Computed values

rhombohedral CaI2 (R-3m), ultrathin sheet, 2 layers
functional: rVV10
ionization energy: 6.68 eV

tetragonal MgCs2Br2Cl2 (I4/mmm)
functional: hybrid DFT (HSE06)
elastic constant C44: 4.23 GPa
energy of mixing from Cs2MgCl4 and Cs2MgBr4 in the I4/mmm structure: -11.41 meV/atom
longitudinal speed of sound in a polycrystal: 2.752 km/s
hole mass (harmonic mean over directions): 1.923 m_e

Sr3Co2O4Cl2, (101) film, about 8 Å thick, with Ni for the outermost Co
functional: DFT-PBEsol
density of states within about 0.2 eV of the Fermi level: 0.497 states/eV per atom
spin polarisation near the Fermi level: -88.52 %
largest spin moment on one atom: 1.715 μB

Cs4HF3 (Pm-3m), neutral Cs vacancy (next to 6 F), 32-atom cell, from the pure elements
functional: SCAN+rVV10
remark: doubtful: it includes the strain energy of another functional's geometry
formation energy: 3.99 eV

tetragonal TlCo2Se2(1 0 1) surface (I4/mmm), 10.9 Å film
functional: hybrid DFT (HSE06)
remark: doubtful
work function: 4.95 eV

FeRuTi6, (100)-oriented film, about 11 Å thick ({110} on the underlying tetragonal axes)
functional: DFT-PBEsol
density of states within about 0.2 eV of the Fermi level: 1.149 states/eV per atom

cubic IrMnMoSi(1 1 0) surface (F-43m), 6.3 Å film
functional: DFT-PBEsol
remark: doubtful
density of states within about 0.2 eV of the Fermi level: 0.855 states/eV per atom
spin polarisation near the Fermi level: 16.51 %
largest spin moment on one atom: 2.994 μB

monoclinic ordered Zr0.5Ti0.5Te2 (P2/m), bismuth dopant on a zirconium site (BiZr), 1 in 4
functional: rVV10
density of states within about 0.4 eV of the Fermi level: 0.399 states/eV per atom

orthorhombic Mn2CrC(1 1 0) surface (Cmcm), 10.1 Å film
functional: DFT-PBEsol
remark: doubtful
surface energy: 3.97 J/m2

tetragonal MgCaP(1 0 0) surface (I4/mmm), 10.2 Å film
functional: DFT (r2SCAN)
surface energy: 1.06 J/m2

VOBr2 (Immm), sheet, 1 layer
functional: r2SCAN+D3(BJ)
electron affinity: 6.42 eV

tetragonal Au5Ba2Sb2As (P-4m2)
functional: PET-OMat-S (machine-learned potential)
volume: 27.0 Å³/atom

trigonal GaAl3Ba2O8 (P3)
functional: hybrid DFT (HSE06)
density: 4.324 g/cm³
mean distance to the nearest neighbour: 1.912 Å
lattice constant a: 5.237 Å
lattice constant c: 8.945 Å
mean distance from Al to its 4 nearest neighbours: 1.749 Å
mean distance from Ga to its 4 nearest neighbours: 1.827 Å

monoclinic BiIrSb(1 0 0) surface (P2_1/c), 12.2 Å film
functional: DFT-PBEsol
surface energy: 0.94 J/m2

tetragonal GaAl5AuLa (P4mm)
functional: r2SCAN-L
remark: doubtful: it includes the strain energy of another functional's geometry
formation energy: -0.45 eV/atom

tetragonal AlZnCuPd(1 1 0) surface (P4mm), 12.9 Å film
functional: DFT-PBEsol
work function: 4.79 eV